Simulation summary

| compound | case | functional | remark | result |
|---|---|---|---|---|
| the gas-phase protolysis Cu(P(CH3)3)Cp + HCl → Cu(P(CH3)3)Cl + CpH | - | r2SCAN-D4//ωB97X-D3(BJ) | the same calculation in ωB97M-V missed its lab check on transition metals' reaction enthalpies | reaction enthalpy at 298 K -41.8 kJ/mol |
| gas-phase ligand exchange MoO2(acac)2 + Al(CH3)2Cl → MoO2(acac)Cl + Al(acac)(CH3)2 | acac: acetylacetonate | r2SCAN-D4//ωB97X-D3(BJ) | not checked against measurements | reaction enthalpy at 298 K -80.9 kJ/mol |
| the gas-phase ligand exchange WH3Cl3 + SiH4 → WH4Cl2 + SiH3Cl | - | PBE0-D3(BJ)//ωB97X-D3(BJ) | not checked against measurements | reaction enthalpy at 298 K 23.4 kJ/mol |
| the gas-phase protolysis CoCl2 + HCOOH → Co(HCOO)Cl + HCl | - | ωB97M-V//ωB97X-D3(BJ) | this method missed its lab check on transition metals' reaction enthalpies | reaction enthalpy at 298 K 3.1 kJ/mol; Gibbs energy of reaction at 100 °C and 1 bar 7.0 kJ/mol; Gibbs energy of reaction at 200 °C and 1 bar 7.8 kJ/mol; Gibbs energy of reaction at 300 °C and 1 bar 8.5 kJ/mol; Gibbs energy of reaction at 400 °C and 1 bar 9.1 kJ/mol |
| the gas-phase ligand exchange Rh(C2H4)2(acac) + SiH2Cl2 → Rh(C2H4)2Cl + SiH2ClOC(CH3)(CHC(CH3)(O)) | acac: acetylacetonate | r2SCAN-D4//ωB97X-D3(BJ) | not checked against measurements | reaction enthalpy at 298 K 76.2 kJ/mol |
| gas-phase ligand-exchange reaction MoO2(C2H5)Br + Zn(C2H5)2 → MoO2(C2H5)2 + Zn(C2H5)Br | - | ωB97M-V//ωB97X-D3(BJ) | not checked against measurements | reaction enthalpy at 298 K -39.5 kJ/mol; Gibbs energy of reaction at 100 °C and 1 bar -35.0 kJ/mol; Gibbs energy of reaction at 200 °C and 1 bar -34.0 kJ/mol; Gibbs energy of reaction at 300 °C and 1 bar -32.9 kJ/mol; Gibbs energy of reaction at 400 °C and 1 bar -31.9 kJ/mol |
| gas-phase oxidative addition of PH3 to PtCl2(CO) to form PtH(PH2)Cl2(CO) | - | PW6B95-D3(BJ)//ωB97X-D3(BJ) | the same calculation in ωB97M-V missed its lab check on transition metals' reaction enthalpies; a species has a lower, rearranged form; the bond is only partly broken in the product | reaction enthalpy at 298 K -81.8 kJ/mol |
| F + B(CH3)3 → HF + B(CH2)(CH3)2 (abstraction, gas phase) | - | PBE0-D3(BJ)//ωB97X-D3(BJ) | - | reaction enthalpy at 298 K -159.3 kJ/mol |